[AM05] Ni5AuAg2 (Fmm2, #42) (remark: doubtful: it includes the strain energy of another functional's geometry): enthalpy of mixing ΔH_mix from the Pmm2 end members Au3Ag and Ni3Ag = 8.663 meV per atom